Calculated properties

When InAl4AsSb4 in R3m is calculated with HSE06 hybrid DFT, the calculated smallest direct gap is 1.118 eV and the hole mass (harmonic mean over directions) is 0.184 m_e.

We ran rev-vdW-DF2 on AlPS4 in I222 and found that its calculated smallest direct gap is 2.467 eV.

When SrCaHf2N4 in P4mm (+0.8% biaxial strain in the (001) plane) is calculated with HSE06 hybrid DFT, the calculated smallest direct gap is 2.621 eV.

We ran SCAN on MgPbSn2Te4 in P2/m (+4.5% (001) biaxial strain, out-of-plane dimension fixed) and found that its calculated smallest direct gap is 0.586 eV.

When tetragonal BaWO4 ((001) plane strained biaxially by -3%) is calculated with HSE06 hybrid DFT, the calculated smallest direct gap is 6.473 eV.

We ran DSH on Ga2AlBN4 in P-42m (shear strain of +1.5% between the [100] and [001] directions) and found that its calculated smallest direct gap is 4.693 eV.

When SiGe in P21 is calculated with DD-r²SCANH, the calculated smallest direct gap is 1.380 eV.

We ran r2SCAN meta-GGA on half-Heusler TaPtGa (uniaxially strained by -2% along [110]) and found that its calculated smallest direct gap is 1.024 eV.